{"compound": "bare Ru(0001)", "system": "band of the O-C stretch of CH3 bonded to O (one mode per cell) at the reacting site before the step OMe* → O* + CH3* (earlier: OMe is adsorbed alone), 1.0 nm² cell", "method": "PBEsol", "remark": "such values missed their lab check in r2SCAN+rVV10", "harmonic wavenumber [cm-1]": 1004}
{"compound": "hydroxylated (101) face of α-cristobalite SiO2 with 4.9 OH nm⁻² present as single silanols", "system": "band of the bend of OH bonded to Si (the higher in wavenumber of 2 such; one mode per cell) at the reacting site after the step O-Ru(C5H5)* + H2O + H2O → O-Ru(OH)* + CpH + H2O (earlier: RuCp2 binds at O-H and loses Cp as CpH), cell area 1.6 nm²", "method": "rev-vdW-DF2", "remark": "such values missed their lab check in r2SCAN+rVV10; the product may have lower forms", "harmonic wavenumber [cm-1]": 1070}
{"compound": "OH/H-terminated AlN(10-10) (one OH on each surface Al, one H on each surface N)", "system": "band of the O-H stretch of weakly hydrogen-bonded OH bonded to Al (one mode per cell) at the reacting site after the step O-H* + MoO2Cl2 → O-MoO2Cl* + HCl, cell area 0.9 nm²", "method": "PBEsol", "remark": "the product may have lower forms", "harmonic wavenumber [cm-1]": 3663}
{"compound": "NH2/NH-terminated β-Si3N4(0001) (6.0 NH2 nm⁻², 6.0 NH nm⁻²)", "system": "band of the rock of NH2 bonded to Si (mixed with the antisymmetric Si-N stretch of NH bonded to two Si; 2 modes per cell) at the reacting site before the step N-H* + SiH3(NiPr2) → N-SiH3* + HNiPr2, cell area 1.5 nm²", "method": "PBEsol", "remark": "such values missed their lab check in r2SCAN+rVV10; less sure, as it couples to atoms that were held", "harmonic wavenumber (intensity-weighted mean) [cm-1]": 878}
{"compound": "A-type lanthanum(III) oxide", "system": "vacancy–Si complex (V_O–Si_La), charge +1, at a 4-fold site of O, C1 but nearly Cs symmetry, local vibrational mode: the highest of 3", "method": "HSE06 at r2SCAN's lattice", "remark": "its lab check passed, but had no case like this", "harmonic wavenumber [cm-1]": 707}
{"compound": "dimerized Si(100)-(2×1) slab with one Si–OH and one Si–H bond per dimer (all Si–OH on the same side of the row)", "system": "band of the Mo-O stretch of O bonded to Mo (one mode per cell) at the reacting site after the step O-H* + O-MoO2Cl* → (O)2MoO2* + HCl (earlier: MoO2Cl2 binds at O-H and loses Cl as HCl), cell area 1.2 nm²", "method": "PBEsol", "remark": "the product may have lower forms", "harmonic wavenumber [cm-1]": 1000}
{"compound": "wurtzite gallium mononitride", "system": "N–P complex (N_i–P_N), charge +1, C1 symmetry, local vibrational mode: the 3rd highest of 6 found about its light atoms", "method": "HSE06 at r2SCAN's lattice", "remark": "may lie within the host's longitudinal optical band", "harmonic wavenumber [cm-1]": 777}
{"compound": "hydroxylated α-Al2O3(0001) surface with 15.3 bridging OH groups per nm²", "system": "band of the rock of CH3 bonded to Si (mixed with the bend of OH bonded to two Al; the highest in wavenumber of 3 such; 2 modes per cell) at the reacting site before the step O-SiMe3* + Al2Me6 → O-Al2Me5* + SiMe4 (earlier: SiMe3(NMe2) binds at O-H and loses NMe2 as HNMe2), cell area 1.4 nm²", "method": "PBEsol", "remark": "such values missed their lab check in r2SCAN+rVV10", "harmonic wavenumber (intensity-weighted mean) [cm-1]": 812}
{"compound": "dimerized Ge(100)-(2×1) slab with one Ge–SH and one Ge–H bond per dimer (all Ge–SH on the same side of the row)", "system": "band of the bend of GeH bonded to three Ge (8 modes per cell) at the reacting site before the step S-H* + HfCl4 → S-HfCl3* + HCl, cell area 1.3 nm²", "method": "PBEsol", "harmonic wavenumber (intensity-weighted mean) [cm-1]": 520}
{"compound": "HfO2(-111) (monoclinic, hydroxylated, terminal OH 2.3/nm², bridging OH 2.3/nm²)", "system": "band of the Mo-O stretch of O bonded to Mo (one mode per cell) at the reacting site after the step O-H* + MoF6 → O-MoF5* + HF, cell area 1.3 nm²", "method": "r2SCAN+rVV10", "remark": "such values missed their lab check in r2SCAN+rVV10; other bonds also changed, which the equation doesn't show; the product may have lower forms", "harmonic wavenumber [cm-1]": 1014, "harmonic wavenumber with D in place of H [cm-1]": 1013}